Simulation summary

At the r²SCAN level, trigonal Na2SrO2 (space group P-3m1, No. 164) shows a net magnetic moment μ of 0.00 Bohr magnetons per atom.

According to r²SCAN, the (110) surface of NaHf4Sn2Si (space group I4/mcm) has a workfunction of 3.66 eV.

At the r²SCAN level, monoclinic ordered Ba0.5Sr0.5CO3 (space group P2_1/m, No. 11) shows a net magnetic moment μ of 0.00 Bohr magnetons per atom.

At the r2SCAN+rVV10 level, monoclinic AcAlN2 (space group P2_1/c, No. 14) shows a decomposition energy ΔEd (compound minus competing phases) of 24 meV/atom.